DFT results

At the r2SCAN meta-GGA level, vacancy-mediated migration of Cd in niobium nitride (Nb₂N) (P-31m) (on Nb's site, paired with a vacancy of Nb, rich limits set by the pure elements or spontaneous vacancies, ignoring other compounds) (remark: this method missed its lab check; diffusion in real samples may be far faster) shows an activation energy for diffusion including vacancy formation in the niobium-rich limit of 5.99 eV and an activation energy for diffusion including vacancy formation in the nitrogen-rich limit of 4.41 eV.
At the r2SCAN meta-GGA level, Sc migration by the vacancy mechanism in HfC (Fm-3m) (on Hf's site, paired with a vacancy of Hf, rich limits set by the pure elements or spontaneous vacancies, ignoring other compounds) (remark: this method missed its lab check; a lower path may be missing; diffusion in real samples may be far faster) shows an activation energy for diffusion including vacancy formation in the hafnium-rich limit of 13.31 eV and an activation energy for diffusion including vacancy formation in the carbon-rich limit of 11.87 eV.
At the optB86b-vdW on r2SCAN geometries level, vacancy-mediated migration of Cr in niobium nitride (Nb₄N₃) (I4/mmm) (on Nb's site, paired with a vacancy of Nb, rich limits set by the pure elements or spontaneous vacancies, ignoring other compounds) (remark: the same calculation in r2SCAN missed its lab check; diffusion in real samples may be far faster) shows an activation energy for diffusion including vacancy formation in the niobium-rich limit of 5.05 eV and an activation energy for diffusion including vacancy formation in the nitrogen-rich limit of 3.04 eV.
At the optB86b-vdW on r2SCAN geometries level, vacancy-mediated migration of Si in molybdenum phosphide (MoP) (P-6m2) (on P's site, paired with a vacancy of P, rich limits set by the pure elements or spontaneous vacancies, ignoring other compounds) (remark: the same calculation in r2SCAN missed its lab check; diffusion in real samples may be far faster) shows an activation energy for diffusion including vacancy formation in the molybdenum-rich limit of 3.69 eV and an activation energy for diffusion including vacancy formation in the phosphorus-rich limit of 5.06 eV.
According to optB86b-vdW on r2SCAN geometries, vacancy-mediated migration of Pd in Os (P6₃/mmc) (on Os's site, paired with a vacancy of Os) (remark: the same calculation in r2SCAN missed its lab check on differences between solutes) has a diffusion activation energy at the equilibrium vacancy concentration of 6.01 eV and an Ea for diffusion at constant cv of 2.71 eV.
According to optB86b-vdW on r2SCAN geometries, vacancy-mediated migration of Cd in titanium nitride (Ti₂N) (P4₂/mnm) (on Ti's site, paired with a vacancy of Ti, rich limits set by the pure elements or spontaneous vacancies, ignoring other compounds) (remark: the same calculation in r2SCAN missed its lab check; diffusion in real samples may be far faster) has an activation energy for diffusion including vacancy formation in the titanium-rich limit of 5.19 eV and an activation energy for diffusion including vacancy formation in the nitrogen-rich limit of 3.02 eV.
According to r2SCAN meta-GGA, vacancy-mediated migration of Zn in Zr (P6₃/mmc) (on Zr's site, paired with a vacancy of Zr) (remark: this method missed its lab check on differences between solutes) has a diffusion activation energy at the equilibrium vacancy concentration of 3.15 eV and an Ea for diffusion at constant cv of 0.85 eV.
According to RPBE on r2SCAN geometries, vacancy-mediated migration of Mn in W (Pm-3n) (on W's site, paired with a vacancy of W) (remark: the same calculation in r2SCAN missed its lab check on differences between solutes) has a diffusion activation energy at the equilibrium vacancy concentration of 6.18 eV and an Ea for diffusion at constant cv of 2.71 eV.
At the r2SCAN meta-GGA level, vacancy-mediated migration of Zr in vanadium nitride (VN) (P-6m2) (on V's site, paired with a vacancy of V, rich limits set by the pure elements or spontaneous vacancies, ignoring other compounds) (remark: this method missed its lab check; a structure wasn't relaxed in its final electronic state; diffusion in real samples may be far faster) shows an activation energy for diffusion including vacancy formation in the vanadium-rich limit of 6.36 eV and an activation energy for diffusion including vacancy formation in the nitrogen-rich limit of 3.65 eV.
At the RPBE on r2SCAN geometries level, vacancy-mediated migration of Ga in molybdenum silicide (Mo₃Si) (Pm-3n) (on Mo's site, paired with a vacancy of Mo, rich limits set by the pure elements or spontaneous vacancies, ignoring other compounds) (remark: the same calculation in r2SCAN missed its lab check; an upper bound; diffusion in real samples may be far faster) shows an activation energy for diffusion including vacancy formation in the molybdenum-rich limit of 3.64 eV and an activation energy for diffusion including vacancy formation in the silicon-rich limit of 3.24 eV.
According to optB86b-vdW on r2SCAN geometries, Sb migration by the vacancy mechanism in Ti2CN (I41/amd) (an ordered alloy, on Ti's site, paired with a vacancy of Ti) (remark: the same calculation in r2SCAN missed its lab check; diffusion in real samples may be far faster) has a Q with thermal equilibrium vacancies (relative to bulk Ti) of 9.78 eV.
According to RPBE on r2SCAN geometries, K migration by the vacancy mechanism in RuAl (Pm-3m) (on Al's site, paired with a vacancy of Al, rich limits set by the pure elements or spontaneous vacancies, ignoring other compounds) (remark: the same calculation in r2SCAN missed its lab check; a structure wasn't relaxed in its final electronic state; a lower path may be missing; the vacancy wasn't relaxed in its final electronic state; diffusion in real samples may be far faster) has an activation energy for diffusion including vacancy formation in the ruthenium-rich limit of 3.91 eV and an activation energy for diffusion including vacancy formation in the aluminum-rich limit of 5.18 eV.
At the RPBE on r2SCAN geometries level, vacancy-mediated migration of Zn in Re (P6₃/mmc) (on Re's site, paired with a vacancy of Re) (remark: the same calculation in r2SCAN missed its lab check on differences between solutes) shows a diffusion activation energy at the equilibrium vacancy concentration of 4.65 eV and an Ea for diffusion at constant cv of 1.52 eV.
According to optB86b-vdW on r2SCAN geometries, vacancy-mediated migration of Hf in iridium silicide (IrSi) (Pnma) (on Ir's site, paired with a vacancy of Ir, axes b < a < c, rich limits set by the pure elements or spontaneous vacancies, ignoring other compounds) (remark: the same calculation in r2SCAN missed its lab check; diffusion in real samples may be far faster) has an activation energy for diffusion including vacancy formation in the iridium-rich limit of 4.03 eV and an activation energy for diffusion including vacancy formation in the silicon-rich limit of 2.74 eV.
According to RPBE on r2SCAN geometries, vacancy-mediated migration of Au in niobium nitride (NbN) (P-6m2) (on N's site, paired with a vacancy of N, rich limits set by the pure elements or spontaneous vacancies, ignoring other compounds) (remark: the same calculation in r2SCAN missed its lab check; diffusion in real samples may be far faster) has an activation energy for diffusion including vacancy formation in the niobium-rich limit of 4.12 eV and an activation energy for diffusion including vacancy formation in the nitrogen-rich limit of 6.03 eV.
At the optB86b-vdW on r2SCAN geometries level, vacancy-mediated migration of Hf in molybdenum nitride (MoN) (Pnma) (on Mo's site, paired with a vacancy of Mo, axes b < c < a, rich limits set by the pure elements or spontaneous vacancies, ignoring other compounds) (remark: the same calculation in r2SCAN missed its lab check; the perfect host can distort, which makes this less sure; a structure wasn't relaxed in its final electronic state; diffusion in real samples may be far faster) shows an activation energy for diffusion including vacancy formation in the molybdenum-rich limit of 3.86 eV and an activation energy for diffusion including vacancy formation in the nitrogen-rich limit of 2.78 eV.
According to RPBE on r2SCAN geometries, vacancy-mediated migration of Sb in Rh-Al compound RhAl (Pm-3m) (on Al's site, paired with a vacancy of Al, rich limits set by the pure elements or spontaneous vacancies, ignoring other compounds) (remark: the same calculation in r2SCAN missed its lab check; an upper bound; diffusion in real samples may be far faster) has an activation energy for diffusion including vacancy formation in the rhodium-rich limit of 1.42 eV and an activation energy for diffusion including vacancy formation in the aluminum-rich limit of 3.00 eV.
According to RPBE on r2SCAN geometries, vacancy-mediated migration of Sb in Sc-Al compound ScAl (Pm-3m) (on Sc's site, paired with a vacancy of Sc, rich limits set by the pure elements or spontaneous vacancies, ignoring other compounds) (remark: the same calculation in r2SCAN missed its lab check; the whole cell distorts, so it may depend on the cell's size; may not be converged with the cell's size; an upper bound; diffusion in real samples may be far faster) has an activation energy for diffusion including vacancy formation in the scandium-rich limit of 1.55 eV and an activation energy for diffusion including vacancy formation in the aluminum-rich limit of 0.68 eV.
At the RPBE on r2SCAN geometries level, vacancy-mediated migration of Fe in ruthenium silicide (RuSi) (Pm-3m) (on Ru's site, paired with a vacancy of Ru, rich limits set by the pure elements or spontaneous vacancies, ignoring other compounds) (remark: the same calculation in r2SCAN missed its lab check; an upper bound; diffusion in real samples may be far faster) shows an activation energy for diffusion including vacancy formation in the ruthenium-rich limit of 4.59 eV and an activation energy for diffusion including vacancy formation in the silicon-rich limit of 4.12 eV.
According to optB86b-vdW on r2SCAN geometries, W migration by the vacancy mechanism in HfB2 (P6/mmm) (on Hf's site, paired with a vacancy of Hf, rich limits set by the pure elements or spontaneous vacancies, ignoring other compounds) (remark: the same calculation in r2SCAN missed its lab check; may not be converged with the cell's size; a lower path may be missing; diffusion in real samples may be far faster) has an activation energy for diffusion including vacancy formation in the hafnium-rich limit of 11.09 eV and an activation energy for diffusion including vacancy formation in the boron-rich limit of 7.96 eV.
According to r2SCAN meta-GGA, Rh migration by the vacancy mechanism in MoSi2 (I4/mmm) (on Mo's site, paired with a vacancy of Mo, rich limits set by the pure elements or spontaneous vacancies, ignoring other compounds) (remark: this method missed its lab check; may not be converged with the cell's size; an upper bound; diffusion in real samples may be far faster) has an activation energy for diffusion including vacancy formation in the molybdenum-rich limit of 9.89 eV and an activation energy for diffusion including vacancy formation in the silicon-rich limit of 8.47 eV.
According to RPBE on r2SCAN geometries, Cd migration by the vacancy mechanism in NiSi (Pnma) (on Si's site, paired with a vacancy of Si, axes b < a < c, rich limits set by the pure elements or spontaneous vacancies, ignoring other compounds) (remark: the same calculation in r2SCAN missed its lab check; an upper bound; diffusion in real samples may be far faster) has an activation energy for diffusion including vacancy formation in the nickel-rich limit of 1.90 eV and an activation energy for diffusion including vacancy formation in the silicon-rich limit of 2.82 eV.
According to PBEsol on r2SCAN geometries, Li migration by the vacancy mechanism in ZrB2 (P6/mmm) (on Zr's site, paired with a vacancy of Zr, rich limits set by the pure elements or spontaneous vacancies, ignoring other compounds) (remark: the same calculation in r2SCAN missed its lab check; may not be converged with the cell's size; a lower, disordered structure isn't counted; diffusion in real samples may be far faster) has an activation energy for diffusion including vacancy formation in the zirconium-rich limit of 10.77 eV and an activation energy for diffusion including vacancy formation in the boron-rich limit of 7.53 eV.
According to RPBE on r2SCAN geometries, vacancy-mediated migration of Fe in Ru-Al compound Ru₂Al₃ (I4/mmm) (on Al's site, paired with a vacancy of Al, rich limits set by the pure elements or spontaneous vacancies, ignoring other compounds) (remark: the same calculation in r2SCAN missed its lab check; an upper bound; diffusion in real samples may be far faster) has an activation energy for diffusion including vacancy formation in the ruthenium-rich limit of 2.43 eV and an activation energy for diffusion including vacancy formation in the aluminum-rich limit of 3.55 eV.